compound	space group	case	method	heat of solution of Yb [eV]	heat of solution of Yb at saturation [eV]	change of volume by one atom of Yb [Å³]
Co3Ir5	#15	isolated Yb impurity	r²SCAN	-0.05	2.14	7.0